First-principles data

Task: estimate the DFT-PBE result for tetragonal LaYAl₂O₆ (lanthanum yttrium aluminum oxide) (space group I4̄2m) (remark: doubtful: it includes the strain energy of another functional's geometry).
Answer: formation energy -3.23 eV/atom

Q: What does PBE+U give for rhombohedral K₂Co₃SnF₁₂ (potassium cobalt tin fluoride) (space group R3̄m)?
A: The formation energy is -2.65 eV/atom.

Q: What does DFT (LDA) give for cubic Nb-Co compound NbCo₂ (space group Fd3̄m) (remark: doubtful: it includes the strain energy of another functional's geometry)?
A: The formation energy is -0.25 eV/atom.
In experiments on it, the formation enthalpy is -13.7 kcal/mol (298 K).

Q: What does DFT-PBE give for tetragonal In₂TeS (space group P4/mmm)?
A: The formation energy is -0.09 eV/atom.

Task: estimate the r²SCAN+D3(BJ) result for anatase-type tin(IV) oxide (space group I4₁/amd) (remark: doubtful: it includes the strain energy of another functional's geometry).
Answer: formation energy -1.91 eV/atom
In experiments on SnO2 (tetragonal, P42/mnm), the formation enthalpy is -580.7 kJ/mol (298 K).

Task: estimate the SCAN result for RhNi5Cu2Al8 (space group Cmmm) (remark: doubtful: it includes the strain energy of another functional's geometry).
Answer: formation energy -0.74 eV/atom

Task: estimate the RPBE result for AlB2-type TiB2 (space group P6/mmm) (remark: doubtful: it includes the strain energy of another functional's geometry).
Answer: formation energy -1.01 eV/atom
Experiment gives it a formation enthalpy of -324.1 kJ/mol (hexagonal).

Q: What does LAK give for trigonal RbAg₃O₂ (rubidium silver oxide) (space group P3̄m1) (remark: doubtful: it includes the strain energy of another functional's geometry)?
A: The formation energy is -0.54 eV/atom.

Q: What does SevenNet-l3i5 (machine-learned potential) give for cubic BaSrNb₂O₆ (barium strontium niobium oxide) (space group Fm3̄m)?
A: The formation energy is -2.76 eV/atom.

Task: estimate the DFT-PBEsol result for rhombohedral Nb₅CN₄ (space group R3̄m).
Answer: formation energy -1.10 eV/atom

Task: estimate the PBE+D3(BJ) result for monoclinic HgMgCl₂Br₂ (space group Cm).
Answer: formation energy -1.24 eV/atom

Task: estimate the DFT-PBEsol result for PbSi5 (space group P3m1).
Answer: formation energy 0.23 eV/atom

Q: What does DFT-PBEsol give for tetragonal Li-Sn compound Li₂Sn₅ (space group P4/mbm)?
A: The formation energy is -0.24 eV/atom.

Q: What does DFT (LDA) give for ScY2InO6 (space group R3)?
A: The formation energy is -3.37 eV/atom.

Task: estimate the DFT (LDA) result for NbW4GeSi9 (space group I4mm) (remark: doubtful: it includes the strain energy of another functional's geometry).
Answer: formation energy -0.40 eV/atom

Q: What does DFT (r2SCAN) give for tetragonal Sr₂AsF (space group P4/mmm)?
A: The formation energy is -2.38 eV/atom.

Q: What does DFT-PBE give for monoclinic Ti₃NbO₈ (titanium niobium oxide) (space group P2/m)?
A: The formation energy is -2.93 eV/atom.

Task: estimate the DFT-PBE result for cubic Zr₄CN₃ (space group Pm3̄m).
Answer: formation energy -1.59 eV/atom

Task: estimate the SCAN result for orthorhombic dicalcium ruthenate (Ca₂RuO₄) (space group Cmce) (remark: doubtful: it includes the strain energy of another functional's geometry).
Answer: formation energy -2.39 eV/atom

Task: estimate the DFT (r2SCAN) result for rhombohedral TaMoSi₂ (tantalum molybdenum silicide) (space group R3̄m).
Answer: formation energy 0.14 eV/atom

Task: estimate the PET-OMat-S (machine-learned potential) result for hexagonal La-Pt compound LaPt₅ (space group P6/mmm).
Answer: formation energy -0.79 eV/atom

Task: estimate the DFT-PBE result for cubic LiMn₂Te₄ (lithium manganese telluride) (space group Fd3̄m) (spins ferromagnetic).
Answer: formation energy -0.35 eV/atom

Task: estimate the DFT-PBE result for cubic RbNb₂O₆ (rubidium niobium oxide) (space group Fd3̄m) (remark: doubtful: it includes the strain energy of another functional's geometry).
Answer: formation energy -2.47 eV/atom

Q: What does PET-OMAD-S (machine-learned potential) give for monoclinic Si₅GeN₈ (space group Pm)?
A: The formation energy is -1.07 eV/atom.

Q: What does PBE+D3(BJ) give for orthorhombic B₆N₅Sb (space group Amm2)?
A: The formation energy is -0.29 eV/atom.

Task: estimate the DFT-PBEsol result for rhombohedral Hf₃Si₃N₈ (space group R3).
Answer: formation energy -1.30 eV/atom

Q: What does rev-vdW-DF2 give for InGaAsSb (space group Pmm2)?
A: The formation energy is -0.14 eV/atom.

Task: estimate the DFT-PBEsol result for monoclinic CaZn₂O₃ (calcium zinc oxide) (space group C2).
Answer: formation energy -1.93 eV/atom

Q: What does RPBE give for NiS (space group Fm-3m) (remark: doubtful: it includes the strain energy of another functional's geometry)?
A: The formation energy is -0.12 eV/atom.
Measurements on NiS (millerite, R3m) find a formation enthalpy of -82 kJ/mol, or -0.425 eV/atom (298.15 K).

Task: estimate the r²SCAN+D3(BJ) result for orthorhombic GaAl₄As₅ (gallium aluminum arsenide) (space group Imm2) (remark: doubtful: it includes the strain energy of another functional's geometry).
Answer: formation energy -0.57 eV/atom

Task: estimate the PBE+U result for tetragonal Sr₄ReCrO₈ (strontium rhenium chromium oxide) (space group P4/mmm).
Answer: formation energy -2.76 eV/atom

Q: What does vdW-DF give for LaPd2As2 (space group I4/mmm)?
A: The formation energy is -0.81 eV/atom.